Calculated properties

DFT-r2SCAN gives MnNiCuGa (F-43m) a m(Mn) of 3.72 μ_B, a m(Ni) of 0.33 μ_B, a m(Cu) of 0.06 μ_B and a m(Ga) of -0.05 μ_B. r2SCAN+U gives Li2UPuBr8 (P2/m) a m(U) of 2.75 μ_B and a m(Pu) of 4.82 μ_B. DFT-r2SCAN predicts that Ni12Zn3Al (P4/mmm) has a m(Al) of -0.03 μ_B. DFT-r2SCAN gives Mn2Pt6B (Fm-3m) a m(Mn) of 4.33 μ_B and a m(Pt) of 0.16 μ_B.